Calculated properties

At the ωB97X-D3(BJ) level, gaseous AlHEt2 (name: diethylhydridoaluminium) shows a Hirshfeld atomic charge of Al of 0.54 e, a Hirshfeld partial charge on the terminal hydrogen bound to the central aluminum of -0.18 e and a Hirshfeld group charge per CH2CH3 unit of -0.18 e.
According to ωB97M-V//ωB97X-D3(BJ), gaseous HfO(OH) (name: hydroxooxohafnium) has an energy of the optimised cation relative to the vertically ionised molecule of -0.13 eV and an energy change on structural relaxation of the anion after vertical electron attachment of -0.04 eV.
At the r2SCAN+rVV10 level, the clean Al(110) surface after uptake of 17.8 S atoms/nm² (0.90 nm² cell) (remark: a rebuilt layer, which a real surface needn't reach) shows a mean net Bader charge on added S coordinated to 3 Al and lying more than 0.6 Å below at least one of them of -1.63 e and a d_avg(S–Al) for introduced S bound to 3 Al (the highest of them more than 0.6 Å above that S) of 2.328 Å.
According to r2SCAN+rVV10, the band of the Hf-N stretch of N bonded to two C and Hf (mixed with the skeletal bend at N bonded to two C and Hf; the lower in wavenumber of 2 such; one mode per cell) at the reacting site before the step O-H* + O-Hf(C5H5)(NMe2)2* → (O)2Hf(C5H5)(NMe2)* + HNMe2 (earlier: HfCp(NMe2)3 binds at O-H and loses NMe2 as HNMe2) on amorphous SiO2 with 4.1 OH/nm² (1.5 nm² cell) (remark: one small patch, and a learned potential made the glass) has an average length of the bonds undergoing the stretching vibration of 2.083 Å, a Cartesian interatomic force constant along the bond of 13.3 eV/Å² and a band composition (share of the assigned motion) of 40 %.
At the HSE06 on r2SCAN geometries level, a Zn atom (neighbours O at 1.92, 2.07, 2.07, 2.09 and 2.12 Å; nearest metal Zn at 3.02 Å; 4.39 Å from the defect) at interstitial H (charge 0; as H on metal; nearest metals Zn at 1.8 Å, Ga at 2.0 Å, Zn at 2.7 Å, In at 3.1 Å and Ga at 3.1 Å) in amorphous InGaZnO4 (cooled at 270 K/ps) (remark: a learned potential made the glass; the structure isn't a minimum in HSE06; this form is never the stable one in HSE06) shows a Ns↑ − Ns↓ in the atom's PAW sphere of -0.001 electrons, a p-projected spin density integrated over the atomic PAW sphere of 0.001 electrons and a spin-up minus spin-down d occupation in the atom's PAW sphere of 0.003 electrons.
At the DFT-HSE06 level, substitutional defect C_Te in an unsupported 2H-WTe2 sheet one monolayer thick (remark: such sites, shapes and spins missed their lab check) shows a net spin magnetic moment (q = 0) of 0.0 Bohr magnetons, a C–W bond length to the nearest neighbor (q = 0) of 2.03 Å, a Bader charge of the C atom in charge state 0 of -1.16 e, a net spin magnetic moment (q = -1) of 1 Bohr magnetons, a C–W bond length to the nearest neighbor (q = -1) of 2.02 Å and a Bader charge of the C atom in charge state -1 of -1.20 e.
At the ωB97X-D3(BJ) level, the product complex of the gas-phase protolysis IrF6 + HN(CH3)2 → Ir(N(CH3)2)F5 + HF (quartet) shows an Ir–F distance (bond broken in the reaction) of 3.61 Å, a Mayer bond index of the Ir-F bond that the reaction cleaves of 0.03, a H–N distance (bond broken in the reaction) of 2.76 Å, a Mayer bond index of the H-N bond that the reaction cleaves of 0.00, a distance between the Ir and N atoms that become bonded in the reaction of 2.01 Å and a Mayer bond order for the iridium–nitrogen bond established in the course of the reaction of 0.73.
At the DFT-PBEsol level, the type A step (close-packed edge, {100}-type riser) between (111) terraces of NiSi2 (fluorite structure, unreconstructed, terrace ending in a whole Si-Ni-Si layer, one layer high, from the vicinal (223) surface with terraces 15.4 Å wide, third lowest-energy edge termination in PBEsol at midway chemical potentials, whose least coordinated atom is Ni with 4 neighbours, with 1 fewer Si atom per period than the crystal and its terraces would have, mean over the Si atoms with 6 neighbours within 2.80 Å) shows a displacement Δz from the ideal bulk site along the outward normal of the vicinal surface of -0.11 Å and a mean signed deviation of bond lengths from their bulk values of -2.0 %.
According to r2SCAN+rVV10, the coincidence interface of Mo(110) with O-terminated α-quartz SiO2(0001) (matched at 17:6 surface cells, rotated by 4.7°, SiO2 strained by -0.9% and -4.3%) (remark: the same calculation in r2SCAN missed its lab check; an idealized interface; the partner is strained, as a thick film wouldn't be; the partner has distorted; the bare oxygen-rich face may have a lower form) has an interfacial adhesion energy of 6.42 J/m2 and an ideal work of separation, with no transfer of interfacial atoms between the faces of 6.46 J/m2.
At the HISS level, N_O in amorphous In-Ga-Zn-O (In:Ga:Zn = 1:4:1) (at an O site originally bonded to Ga at 1.82 Å, Ga at 2.03 Å, Ga at 2.18 Å, In at 2.34 Å) (remark: a learned potential made the glass; not checked against measurements, and a related check on crystals missed; one site in one model) shows a (+1/−1) charge transition level below the CBM of 1.90 eV and a (+1/−1) charge transition level above the VBM of 2.17 eV.
At the r2SCAN+rVV10 level, a 180° ferroelectric domain wall lying in the (10-10) plane of wurtzite SiC (the zigzag inversion boundary IDB*, at +4% biaxial strain across the polar axis) (remark: not checked against measurements; small changes of the gap are unreliable) shows a calculated band gap (of a single domain, on the supercell's k-mesh) of 2.57 eV, a calculated band gap (with the walls, on the supercell's k-mesh) of 2.45 eV, a ΔE_VBM relative to a single domain of 0.09 eV and a conduction band edge relative to a single domain's of -0.03 eV.
At the ωB97X-D3(BJ) level, gaseous Li(MeCp)⁺ (doublet, cation of: (methylcyclopentadienyl)lithium) shows a zero-point energy of 3.012 eV.
At the ωB97M-V/SMD//B3LYP-D4 level, Si–H oxidation in SiH(SiH3)2–H (Si cluster model) by Cl2(aq) (3 further explicit waters, etchant at 1 mol/L, one-step oxidation) (remark: this method missed its lab check) shows a ΔGRC relative to isolated reactants (T = 25 °C) of 28.8 kJ mol⁻¹, a Gibbs energy of the transition state relative to the separated reactants (Si-O forms, H-Cl forms, Si-H breaks, Cl-Cl breaks and 2 H transfers, 25 °C) of 52.8 kJ/mol and a Gibbs energy ΔG of the post-reactive complex relative to the reactants at infinite separation (25 °C) of -291.0 kJ mol⁻¹.
At the ωB97M-V//ωB97X-D3(BJ) level, the gas-phase dissociative electron attachment e⁻ + Se(SiMe3)F → Se(SiMe3)⁻ + F (remark: not checked against measurements) shows a thermodynamic energy threshold E_thr at 0 K of 0.93 eV.
According to scalar-relativistic Hartree-Fock, a neutral S atom interacting with a neutral La atom in vacuum (lowest electronic state found, relative to the separate atoms) (remark: not checked against measurements) has an interatomic potential energy U(r) at r = 2 Å of -1.276 eV and an interatomic potential energy U(r) at r = 2.2 Å of -3.233 eV.
According to B2GP-PLYP-D3(BJ)//ωB97X-D3(BJ), gaseous W(NO) (name: nitrosyltungsten) (remark: not checked against measurements; a ground state's spin is unsure; spin-contaminated) has an adiabatic IE of 8.02 eV.